Compound, Symmetry, System, Theory, Root-mean-square displacement of the atoms from their lattice sites [Å], "Largest principal strain against the perfect crystal at equal volume (in any cell, uncertain by up to 2 points) [%]"
CuAl₂, I4/mcm, "randomly distributed substitutional Co on Cu sites, 11.9 defects per 100 lattice sites, i.e. 36% of the Cu sublattice", PBEsol, 0.09, 0.4
TiSi₂, Fddd, "V randomly substituted for Ti, 11.9 defects per 100 lattice sites, i.e. 36% of the Ti sublattice", PBEsol, 0.03, 0.4
Ru, P6₃/mmc, "randomly distributed substitutional I on Ru sites, defect-to-lattice-site ratio 3.1:100", PBEsol, 0.06, 0.2
W, Im-3m, "randomly distributed substitutional Mo on W sites, defect-to-lattice-site ratio 25.0:100", PBEsol, 0.00, 0.1